With PET-OMAD-S (machine-learned potential), we obtain for the orthorhombic ZrNbSi(010) surface (Pnma, No. 62) (7.2 Å slab) an E_surf of 2.43 J/m^2.